{"formula": "monoclinic InGaZnO4 (indium gallium zinc oxide)", "sg": "P2/m, #10", "case": "V_In-N_O pair, Ga and Zn ordered in rows, charge 0, spin 1, on the In site with 6 O at a mean 2.19 Å and the O site with 1 Ga and 3 In at a mean 2.15 Å, about C1 symmetry, nucleus: In with 5 O at 2.09 to 2.26 Å and 1 N at 2.45 Å, 2.45 Å from the atom with the most spin", "xc": "DFT-HSE06", "remark": "the isotropic part lacks core polarization", "¹¹⁵In hyperfine A-tensor eigenvalue with the smallest absolute value [MHz]": 87.8, "A(¹¹⁵In) principal value (second largest in magnitude) [MHz]": 88.6, "¹¹⁵In HFC tensor principal value of greatest magnitude [MHz]": 120}
{"formula": "c-diindium trioxide", "case": "Al_In, charge +1, spin 1/2, on the In site with 6 O at a mean 2.19 Å, about C2 symmetry, nucleus: In with 6 O at 2.16 to 2.33 Å, 2.33 Å from the atom with the most spin, mean of 2 alike", "xc": "DFT-HSE06", "remark": "the isotropic part lacks core polarization", "¹¹⁵In hyperfine A-tensor eigenvalue with the smallest absolute value [MHz]": -35.8, "A(¹¹⁵In) principal value (second largest in magnitude) [MHz]": -36.3, "¹¹⁵In HFC tensor principal value of greatest magnitude [MHz]": -40.5}
{"formula": "zinc-blende InP", "sg": "F-43m", "case": "O on P's site, charge 0, spin 1/2, about Td symmetry, nucleus: In with 1 O at 2.31 Å and 3 P at 2.58 to 2.59 Å, 2.31 Å from the atom with the most spin, mean of 4 alike", "xc": "DFT-HSE06", "remark": "the isotropic part lacks core polarization", "¹¹⁵In hyperfine A-tensor eigenvalue with the smallest absolute value [MHz]": 808, "A(¹¹⁵In) principal value (second largest in magnitude) [MHz]": 808, "¹¹⁵In HFC tensor principal value of greatest magnitude [MHz]": 887}